First-principles data

crystal, symmetry, system, method, result
Cs2Na3LiP2 (cesium sodium lithium phosphide), Pm, -, HSE, energy of formation -0.36 eV per atom
CuSi2P3, Imm2, at 12 GPa, PBEsol+D3(BJ), volume 15.9 Å³ per atom